First-principles data

ilmenite TiCdO₃, -2% biaxial strain in the (0001) plane; DFT-PBEsol; ΔE vs. the undeformed cell: 10.46 meV per atom; mean in-plane stress σ∥ (positive = tensile): -6.911 GPa
Mo₂WTaSi₈ in I4̄m2; DFT-PBE (remark: doubtful: the average over energy may be far from the value at the Fermi level itself, and can even change the other way); D(E) averaged from about 0.4 eV below to about 0.4 eV above EF: 0.243 states/eV per atom
AgKBr₂ in P3̄m1; DFT-PBEsol; harmonic mean of the directional hole effective masses: 1.003 m_0
SnBi₂CaO₆ in R3̄, -0.75% biaxial strain in the (0001) plane; DFT-PBE; CBM effective mass: 0.57 m_0
ordered Sc₀.₅In₀.₂₅Ga₀.₂₅N in Cmmm; DFT-PBE; isotropic shear modulus μ (Hill approximation): 116.7 GPa; polycrystalline Young's modulus (Hill): 287.3 GPa; isotropic Poisson ratio (VRH): 0.231; polycrystalline P-wave velocity: 7.502 km/s; isotropic aggregate VS: 4.435 km/s
Bi₂Se₂Te, atomically thin sheet; HSE06@PBE; calculated electronic band gap: 1.61 eV
ordered Hf₀.₅Ti₀.₅VO₄ in Pm; DFT-PBEsol; net spin moment: 0.17 μ_B/atom
2H-SiC in P63mc, +2.25% shear strain between [0001] and [1-100]; HSE06@PBE; calculated electronic band gap: 3.16 eV [experiment: unstrained SiC (2H, P63mc): band gap = 3.3 eV]
SnSi5C6 in P3m1, -3% uniaxial strain along [0001]; HSEsol; calculated electronic band gap: 1.54 eV
ordered Hf₀.₅Ti₀.₅NbN₂ in P2/m; DFT-PBEsol; cell volume per atom: 10.5 Å3/atom
spinel SnCd₂O₄; DFT-PBE; Debye temperature from elastic wave velocities: 317.2 K
GaBNP in P3m1, at 5 GPa; DFT-PBEsol; cell volume per atom: 11.6 Å3/atom
Sn₅Ag₉ in P3m1; DFT-PBEsol; D(E) averaged from about 0.4 eV below to about 0.4 eV above EF: 0.364 states/eV per atom
SnRu₂PbO₆ in P4/mmm; DFT (LDA); cell volume per atom: 11.7 Å3/atom
P₂Se₃ in P2₁/c; SevenNet-0+D3(BJ) (machine-learned potential); cell volume per atom: 24.2 Å3/atom
ordered Zr₀.₅Ti₀.₅N in P6̄m2; DFT-PBEsol (remark: without LO-TO splitting); highest-frequency Γ mode without LO–TO splitting: 680 cm^-1